Computed values

rVV10 run on tetragonal Nb₅Ru [P4/mmm, No. 123], +1.6% uniaxial strain along [100] finished: density of states within about 0.2 eV of the Fermi level = 0.836 states/eV per atom, energy relative to the unstrained cell = 2.261 meV/atom, uniaxial stress, positive in tension = 2.542 GPa
rVV10 run on rhombohedral GeSi₈C [R3m, No. 160] finished: density of states within about 0.2 eV of the Fermi level = 0.049 states/eV per atom
DFT-HSE06 run on tetragonal SrRhGa [P4/nmm, No. 129] finished: density of states within about 0.2 eV of the Fermi level = 0.159 states/eV per atom
DFT-PBEsol run on MgCd3S4 [R3m] finished: volume = 24 Å³ per atom